Task: estimate the DFT (r2SCAN) result for As4 Ba1 Ca1 Mg4 (space group No. 67) (remark: doubtful).
Answer: hole effective mass (harmonic mean over directions) 0.445 m₀

Q: What does HISS give for Co1 Fe1 In1 (space group No. 107)?
A: The electronic density of states near the Fermi level (within about 0.2 eV) is 0.344 states/eV per atom, the spin polarization near EF is -48.20 % and the maximum local spin moment is 3.167 μB.

Task: estimate the DFT (r2SCAN) result for Pd4 Si4 Ti3 (space group No. 71).
Answer: K0 175 GPa

Task: estimate the BLYP result for Hg1 Mg1 Se2 (space group No. 12).
Answer: electronic density of states near the Fermi level (within about 0.2 eV) 0.312 states/eV per atom

Q: What does rev-vdW-DF2 give for Nb2 S2 Se4 Ti1 (space group No. 156)?
A: The enthalpy of formation is -1.01 eV atom⁻¹.

Task: estimate the DFT (r2SCAN) result for LaPtGaN (space group P4/nmm).
Answer: volume 17.7 Å^3/atom

Q: What does r2SCAN+SOC give for YFeB (space group P4/nmm) (at 8 GPa)?
A: The total magnetic moment per atom is 0.20 μB per atom.

Q: What does PBEsol+SOC give for hcp cobalt (space group No. 194) (moments aligned ↑↑↓↓)?
A: The total magnetic moment per atom is 0.00 μB per atom.
In experiments on Co (P63/mmc), the saturation moment per atom is 1.73 μB (bulk value).

Q: What does hybrid DFT (HSE06) give for Al2 Ba1 Mn2 O8 (space group No. 147)?
A: The maximum local spin moment is 2.736 μB.

Task: estimate the DFT (LDA) result for Au2 Ni1 (space group No. 63).
Answer: reflectance R at λ = 589 nm 62.06 %, refractive index at 589 nm 2.513, absorption index k at 589 nm 3.762, refractive index at 193 nm 1.392 and absorption index k at 193 nm 1.692

Q: What does r2SCAN-L give for Al2 B2 N1 P3 (space group No. 156) (under uniaxial strain of -0.5% in the [11-20] direction)?
A: The electronic density of states near the Fermi level (within about 0.2 eV) is 0.044 states/eV per atom.

Task: estimate the DFT (r2SCAN) result for Ga2 Hf1 Zr1 (space group No. 14).
Answer: density 9.054 g/cc, mean nearest-neighbour distance 2.654 Å, lattice constant a 5.442 Å, b-axis length 5.442 Å, c-axis lattice parameter 10.49 Å and interaxial angle β in the conventional cell 105.0 °